First-principles data

Within rev-vdW-DF2, CH₃OH(ads) → CH₃O(ads) + H(ads) on Rh(211) at a CH₂CHCH₂ precoverage of 2.8 nm⁻² (supercell area of 1.07 nm²) (remark: not checked against measurements) is found to have a ΔrE for separately adsorbed species of -0.26 eV.